Task: estimate the r²SCAN+rVV10 result for Mo(NtBu)2(NMe2)2 adsorbed on amorphous SiO2 with 2.1 OSiMe3 and 2.1 OH per nm² (coverage 0.69 per nm², intact) (remark: one small patch, and a learned potential made the glass; the surface is metastable, as it has a lower form).
Answer: closest nonbonded contact between adsorbate H and surface O 2.31 Å and largest adsorption-induced change in Mo-N bond length -0.010 Å

Q: What does r²SCAN+rVV10 give for Pt(MeCp)Me3 adsorbed on hydroxylated α-Al2O3(0001), with 15.3 bridging OH per nm² (coverage 0.73 per nm², intact)?
A: The closest nonbonded contact between adsorbate H and surface O is 2.16 Å, the largest change in carbon-carbon bond length on adsorption is 0.011 Å and the largest adsorption-induced change in Pt-C bond length is -0.011 Å.

Q: What does r²SCAN+rVV10 give for tricarbonyl(2,3-dimethylbutadiene)ruthenium adsorbed on amorphous Si2N2O with 1.7 NH2, 3.4 OH and 3.4 NH per nm² (coverage 0.85 per nm², intact) (remark: one small patch, and a learned potential made the glass; the surface is metastable, as it has a lower form)?
A: The closest nonbonded contact between adsorbate H and surface O is 2.36 Å and the largest adsorption-induced change in Ru-C bond length is 0.023 Å.

Task: estimate the r²SCAN+rVV10 result for Si(nPr)(OMe)3 adsorbed on bare α-MoO3(010) (coverage 0.77 per nm², intact) (remark: at best metastable, as a reacted form is lower in r2SCAN+rVV10).
Answer: closest nonbonded contact between adsorbate H and surface O 2.41 Å, largest adsorption-induced change in Si-O bond length 0.015 Å and largest adsorption-induced change in C-O bond length 0.010 Å